Computed values

GFN1-xTB (tight binding) gives an atomically thin sheet of molybdenum diselenide (in-plane uniaxial ε = +2%, ⊥ shortest lattice translation) (remark: without LO-TO splitting) a highest Γ-point phonon frequency of 299 cm-1.